With r2SCAN meta-GGA, we obtain for olivine-type Ca2GeO4 a particle elongation (Gibbs–Wulff construction) of 1.043, a flatness of the Wulff polyhedron of 1.12, a percentage area of the main crystallographic form in the equilibrium habit of 27 %, a mean specific surface energy of the Wulff polyhedron of 1.08 J/m2, a formation energy ΔEf for a 5 nm crystallite of -2.679 eV/atom and a Wulff shape sphericity Ψ of 0.94. With r2SCANh, we obtain for Mg18Hg17ZnS36 [C2, no. 5] a cell volume per atom of 23.9 Å3/atom. Calculations on orthorhombic SrZrO3 [Pnma, no. 62] with HSE06 hybrid DFT yield a computed direct gap Eg^dir of 5.36 eV, a computed Eg^SOC of 5.33 eV, a theoretical density of 5.46 g/cm3 and an energy above the convex hull of competing phases of -35 meV/atom. In experiments on SrZrO3 (Pnma), the density is 5.48 g/cm³. With r2SCAN meta-GGA, we obtain for AlTaO4 [P2/c, no. 13] a magnetic moment of 0.00 μ_B/atom. Calculations on Sr2AlGe3 [P3m1, no. 156] with r2SCAN meta-GGA yield a magnetic moment of 0.00 μ_B/atom. Calculations on the (230) surface plane of Zn2SnSiN4 [Pc, no. 7] with r2SCAN+rVV10 (remark: may be polar) yield a surface energy per unit area of 2.12 J/m2. Calculations on interstitial He in TaVSi4 [P2] with r2SCAN meta-GGA yield an Eb of one added He atom of -4.95 eV, a ΔV_rel(He_i) of 8.4 Å3 and a change in the cell's net magnetic moment due to a single helium interstitial of 0.00 Bohr magnetons. Calculations on Ca8C [Fm-3m, no. 225] with r2SCAN meta-GGA yield a magnetic moment of 0.15 μ_B/atom. With r2SCAN0, we obtain for Ba8HfZr7O24 [Pm-3m, no. 221] a formation enthalpy of -3.66 eV/atom. Calculations on CsCO2N5 [C2/c, no. 15] with HSE06 hybrid DFT yield a computed energy band gap of 4.27 eV. With r2SCAN meta-GGA, we obtain for the (01-18) surface plane of NbW4 [R-3m, no. 166] an electron work function of 4.36 eV. Calculations on BaTa2O6 [P-31m, no. 162] with an estimate of Ce³⁺'s light (r2SCAN+U ΔSCF and a learned potential's force constants, scaled to measurement) yield an estimated Eem (Ce³⁺, 5d→4f) of 3.99 eV. Calculations on Mg4RuIn8Sn3As16 [I-4m2, no. 119] with r2SCAN+rVV10 yield a magnetic moment of 0.00 μ_B/atom. Calculations on luzonite-type InGa3P4 [P-43m] with r2SCAN meta-GGA yield a high-frequency dielectric constant ε∞ (r2SCAN) of 9.53. With HSE06 hybrid DFT, we obtain for Mg3HgTe4 [P-43m, no. 215] a cell volume per atom of 34.1 Å3/atom. Calculations on YU2O7 [R-3m, no. 166] with r2SCAN meta-GGA yield a bulk modulus of 188 GPa. Calculations on RbSrBO3 [P6_3/mmc, no. 194] with r2SCAN meta-GGA yield a cell volume per atom of 15.7 Å3/atom. Calculations on a substitutional zinc impurity at the yttrium site (Zn_Y) in tetragonal YOF [P4/nmm, no. 129] with r2SCAN, against HSE06's band edges yield an acceptor ionization energy of 1.99 eV, a depth of the defect's deepest level from the nearer band edge of 1.99 eV, a defect emission peak energy of 3.46 eV and a classical barrier for nonradiative carrier capture of 2.54 eV. Calculations on the (331) surface plane of full-Heusler Fe2VSi with r2SCAN meta-GGA yield a surface energy per unit area of 2.63 J/m2. With r2SCAN meta-GGA, we obtain for Ag8Cu8Hg8FeGe7S32 [I-4, no. 82] a formation enthalpy of -0.33 eV/atom. With r2SCAN+rVV10, we obtain for K2TeS3 [P2_1/c, no. 14] a formation enthalpy of -0.89 eV/atom. Calculations on Cu2CoTeO6 [I2_12_12_1, no. 24] with r2SCAN+U yield a cell volume per atom of 11.0 Å3/atom. Calculations on CuAu-I ordered InGaAs2 with G0W0 from r2SCAN yield a one-shot GW band gap of 0.70 eV. As measured, Ga0.5In0.5As (alloy) has a band gap of 0.8 eV (polycrystal, 100 K, direct, n = 5e16 to 2.5e18 cm-3, photoconductivity). With a search for surface states (r2SCAN+rVV10), we obtain for Hg2CdZnS4 [I-42m, no. 121] a computed band gap narrowing due to unoccupied surface states of 0.00 eV, a computed in-gap extent of occupied surface states above the bulk VBM of 0.00 eV and a computed part of the energy gap Eg taken up by surface states of 0.00 eV.